Calculated properties

DFT (r2SCAN) predicts that Ir6CuGa5 (Cmmm) has a G-modulus of 97.9 GPa, a tensile modulus of 260 GPa, a Poisson's ratio (μ) of 0.33, a ρ of 15.9 g/cm3, an incompressibility K of 250 GPa and a universal anisotropy factor AU of 0.08.
DFT (r2SCAN) predicts that AlCrVC (P-3m1) has a G-modulus of 130 GPa, a tensile modulus of 308 GPa, a Poisson's ratio (μ) of 0.18, a ρ of 5.08 g/cm3, an incompressibility K of 162 GPa and a universal anisotropy factor AU of 0.02. Experimentally, AlCrVC (MAX 211, P63/mmc) has a bulk modulus of 219 GPa (anvil cell compression).
DFT (r2SCAN) predicts that AlAu6Ag (P4/mmm) has a G-modulus of 17.0 GPa, a tensile modulus of 49.0 GPa, a Poisson's ratio (μ) of 0.44, a ρ of 16 g/cm3, an incompressibility K of 145 GPa and a universal anisotropy factor AU of 1.3.
DFT (r2SCAN) gives ZrY2N3 (I4/mmm) a G-modulus of 144 GPa, a tensile modulus of 346 GPa, a Poisson's ratio (μ) of 0.20, a ρ of 6.31 g/cm3, an incompressibility K of 194 GPa and a universal anisotropy factor AU of 0.02.
DFT (r2SCAN) gives NiTeSe2 (R-3m) a G-modulus of 10.3 GPa, a tensile modulus of 29.6 GPa, a Poisson's ratio (μ) of 0.43, a ρ of 6.31 g/cm3, an incompressibility K of 67.8 GPa and a universal anisotropy factor AU of 11.
DFT (r2SCAN) gives BaGeB2O6 (R-3) a G-modulus of 53.1 GPa, a tensile modulus of 139 GPa, a Poisson's ratio (μ) of 0.31, a ρ of 4.63 g/cm3, an incompressibility K of 111 GPa and a universal anisotropy factor AU of 2.9.
DFT (r2SCAN) predicts that InPdLu (P-62m) has a G-modulus of 35.8 GPa, a tensile modulus of 96.1 GPa, a Poisson's ratio (μ) of 0.34, a ρ of 10.6 g/cm3, an incompressibility K of 101 GPa and a universal anisotropy factor AU of 0.73.
DFT (r2SCAN) predicts that Au4Ba2Ge3Si (P-4m2) has a G-modulus of 33.8 GPa, a tensile modulus of 88.1 GPa, a Poisson's ratio (μ) of 0.31, a ρ of 9.69 g/cm3, an incompressibility K of 75.5 GPa and a universal anisotropy factor AU of 0.23.
r2SCAN+U predicts that CoSiF6 (cobalt hexafluorosilicate) (R-3) has a G-modulus of 38.2 GPa, a tensile modulus of 86.1 GPa, a Poisson's ratio (μ) of 0.13, a ρ of 3.75 g/cm3, an incompressibility K of 33.9 GPa and a universal anisotropy factor AU of 3.3.
r2SCAN+U predicts that NiSeO4·H2O (C2/c) has a G-modulus of 29.7 GPa, a tensile modulus of 76.5 GPa, a Poisson's ratio (μ) of 0.29, a ρ of 3.91 g/cm3, an incompressibility K of 56.5 GPa and a universal anisotropy factor AU of 0.87. In the lab, it shows a density of 3.932 g/cm³ (298 K, X-ray density, X-ray powder diffraction).
r2SCAN+U gives Ti2Mn2BiSr3O12 (C2/m) a G-modulus of 107 GPa, a tensile modulus of 268 GPa, a Poisson's ratio (μ) of 0.25, a ρ of 6.18 g/cm3, an incompressibility K of 182 GPa and a universal anisotropy factor AU of 0.04.
DFT (r2SCAN) predicts that Gd2Ge2O7 (gadolinium pyrogermanate) (C2/m) has a G-modulus of 45.1 GPa, a tensile modulus of 121 GPa, a Poisson's ratio (μ) of 0.34, a ρ of 5.94 g/cm3, an incompressibility K of 119 GPa and a universal anisotropy factor AU of 1.8. As measured, Gd2Ge2O7 (phase not stated) has a density of 6.7 g/cm³.
DFT (r2SCAN) predicts that Ir3SrSi7 (R-3c) has a G-modulus of 103 GPa, a tensile modulus of 257 GPa, a Poisson's ratio (μ) of 0.25, a ρ of 8.34 g/cm3, an incompressibility K of 171 GPa and a universal anisotropy factor AU of 0.04.
DFT (r2SCAN) predicts that Ir4Sc3Y (P4/mmm) has a G-modulus of 60.2 GPa, a tensile modulus of 161 GPa, a Poisson's ratio (μ) of 0.34, a ρ of 11.8 g/cm3, an incompressibility K of 168 GPa and a universal anisotropy factor AU of 0.96.
r2SCAN+rVV10 predicts that C24H38Cu4I6N4O4 (P-1) has a G-modulus of 6.2 GPa, a tensile modulus of 16.0 GPa, a Poisson's ratio (μ) of 0.30, a ρ of 2.70 g/cm3, an incompressibility K of 12.6 GPa and a universal anisotropy factor AU of 3.4.
DFT (r2SCAN) gives Sr2PdZn6 (P-3m1) a G-modulus of 20.0 GPa, a tensile modulus of 53.4 GPa, a Poisson's ratio (μ) of 0.33, a ρ of 6.27 g/cm3, an incompressibility K of 52.3 GPa and a universal anisotropy factor AU of 2.6.